Calculated properties

Ru_3/InP(110) (clean surface) (lowest form found, including any reaction with the surface) was studied in r²SCAN+rVV10 (remark: an atom lies within the surface; it reacts with the surface, and a lower structure may well be missing), where its net Bader charge on the cluster equals -0.38 e.

Within r²SCAN+rVV10, Rh_n (n = 2) on O-precovered Mo(110) (½ ML O in threefold hollows, 2×1 periodicity) (lowest form found, including any reaction with the surface) (remark: may include a change of the surface itself; it reacts with the surface, and a lower structure may well be missing) is found to have a net Bader charge on the cluster of -0.81 e.